| Formula | Symmetry | Theory | CIE L* | a* coordinate in CIELAB color space | CIELAB b* | C*ab |
|---|---|---|---|---|---|---|
| Ba₂PtAgN | P4/mmm, No. 123 | r2SCAN+rVV10 | 66 | 6 | -8 | 10 |
| BaSrPdCu | R3m, No. 160 | r2SCAN+rVV10 | 71 | 2 | 4 | 5 |
| TaNb₆W₅ | Immm, No. 71 | r²SCAN | 79 | 1 | 1 | 1 |
| La₂Ir₂Ga | Immm, No. 71 | r²SCAN | 73 | 3 | -3 | 5 |
| InGa2 | Cmmm | r²SCAN | 96 | 0.00 | 0.00 | 0.00 |
| La₃Ge₅ | P-62c, No. 190 | r²SCAN | 77 | 0.00 | 4 | 4 |
| Ti₂Ag | I4/mmm, No. 139 | r²SCAN | 82 | -2 | 1 | 2 |
| YPd₁₄In | P4/mmm, No. 123 | r²SCAN | 82 | 2 | 4 | 4 |
| ThMoB₄ | Cmmm, No. 65 | r²SCAN | 72 | 1 | 1 | 2 |
| TiPd₄Zn₂Sn | P4/mmm, No. 123 | r²SCAN | 80 | 1 | 7 | 7 |
| La₂IrPd₃Al₄ | P-4m2, No. 115 | r²SCAN | 81 | -4 | 12 | 12 |
| Cu8SnS8 | P-4m2 | r²SCAN | 44 | -7 | -7 | 10 |
| ScZrPt2 | Cmcm | r²SCAN | 77 | -2 | 14 | 14 |
| Ba₂Pt₆SnGe | C2/m, No. 12 | r²SCAN | 78 | 0.00 | 0.00 | 0.00 |
| HfV₄In | F-43m, No. 216 | r²SCAN | 80 | 3 | 2 | 4 |
| K₄IrH₆ | Im-3m, No. 229 | r²SCAN | 16 | -1 | -19 | 19 |
| Pt₂As | P6₃/mmc, No. 194 | r²SCAN | 81 | 0.00 | 7 | 7 |
| Nb₆InGa | R-3, No. 148 | r²SCAN | 80 | 3 | 2 | 4 |
| Sr₂GaSn₂ | C2/m, No. 12 | r²SCAN | 76 | -1 | -5 | 5 |
| Sc₄SbP₂ | Cmcm, No. 63 | r²SCAN | 70 | -4 | -2 | 4 |
| NbMnPt6 | P4/mmm | r²SCAN | 83 | -1 | 0.00 | 1 |
| Zr3Mn2Ag | P4/mmm | r²SCAN | 80 | 0.00 | 9 | 9 |
| PrRe₄Si₂ | Cmmm, No. 65 | r²SCAN | 71 | 1 | -5 | 5 |
| LaPt₂GaAl | P4/nmm, No. 129 | r²SCAN | 77 | 5 | 7 | 8 |